With optB88-vdW on rev-vdW-DF2 geometries, we obtain for an ordered monolayer of the carboxylic acid C7H5F9O2 (R-COOH → RCOO* + H*, R = 1H,1H,2H,2H-perfluorohexyl, H* on a surface anion) on bare AlN(10-10) (2.59 molecules per nm², 2 per cell) (remark: this kind of calculation missed its lab check; such changes were mostly too negative) a ΔWF upon coating (vacuum-level offset, band bending not included) of -0.12 eV.
With optB88-vdW on rev-vdW-DF2 geometries, we obtain for an ordered monolayer of the thiol C8H18S (R-SH → RS* + ½ H2, R = octyl) on Pd(111) (clean surface) (5.09 molecules/nm², 1 per cell) (remark: this kind of calculation missed its lab check; r2SCAN+rVV10's magnetism here may be an artefact; such changes were mostly too negative; noisy by about 0.05 eV) a ΔWF upon coating of -1.94 eV.
With r²SCAN+rVV10 on rev-vdW-DF2 geometries, we obtain for an ordered monolayer of the phosphonic acid C8H19O3P (R-PO(OH)2 → RPO3H* + ½ H2, R = octyl) on bare CoSi2(111), ending in a Si-Co-Si trilayer (3.28 molecules/nm², 2 per cell) (remark: this kind of calculation missed its lab check; such changes were mostly too negative; includes a rearrangement of the surface) a ΔWF upon coating of -2.50 eV.
Calculations on an ordered monolayer of the amine C10H6F17N (R-NH2 → RNH2*, R = 1H,1H,2H,2H-perfluorodecyl) on bare MgO(100) (2.84 molecules per nm², 1 per cell) with optB88-vdW on rev-vdW-DF2 geometries (remark: this kind of calculation missed its lab check; such changes were mostly too negative) yield a ΔWF upon coating (vacuum-level offset, band bending not included) of -0.53 eV.